First-principles data

antipolar o-Hf₀.₅Zr₀.₅O₂ (100) film (Pbca, freestanding, 2 cation layers thick), Miller indices referred to a 10.0 × 5.2 × 5.1 Å cell, alternating Hf and Zr planes, clean surface; PBEsol on r2SCAN+rVV10 geometries (remark: not checked against measurements); E_surf (mean of both faces): 1.7 J/m^2; energy with respect to the bulk monoclinic (P21/c) phase: 1422.6 meV per cation; energy of the parent bulk crystal relative to the bulk monoclinic (P21/c) phase: 40.9 meV per cation; magnitude of the vacuum-level step across the film: 0.00 eV
substrate-free ZrO₂ film 5 cation layers thick, cut parallel to the (-101) plane of the monoclinic P21/c crystal, uncovered surfaces; r2SCAN on r2SCAN+rVV10 geometries (remark: not checked against measurements); E_surf (mean of both faces): 1.5 J/m^2; energy with respect to the bulk monoclinic (P21/c) phase: 643.8 meV per cation; magnitude of the vacuum-level step across the film: 0.00 eV